LaPdMnGe2 (No. 119), (110) biaxial strain, ε_∥ = +2%, ε_⊥ = 0 by PBEsol => lowest ω_opt(Γ) (< 0 if imaginary) 66.73 cm-1